crystal  system  functional  remark  trap level Et(-1/-2) referenced to EV of orthorhombic Hf0.5Zr0.5O2 [eV]  (-1/-2) transition level below the conduction band minimum of orthorhombic Hf0.5Zr0.5O2 [eV]  trap energy ET − EV for the -1/-2 transition, with respect to the a-Al2O3 valence band [eV]  (-1/-2) charge transition level below the CBM of amorphous Al2O3 [eV]
interstitial O near the orthorhombic Hf0.5Zr0.5O2(100)/amorphous Al2O3 interface  0.6 Å into the orthorhombic Hf0.5Zr0.5O2 from interface 1, bonded to 1 Hf + 1 O + 1 Zr at charge 0, bonded to 2 Al + 1 Hf + 1 Zr at charge -2  HSE06  one site in one model; a metastable level; the defect moves or rebonds away from this site; its depth differs with its charge; this method missed its lab check  2.00  3.56  1.68  3.75